Within HSE06 at r2SCAN's lattice, a carbon substitutional on oxygen (CO) in rock-salt MgO (charge -2, Oh symmetry) is found to have a mean distance from C to 6 Mg neighbours (for the defect's C) of 2.056 Å.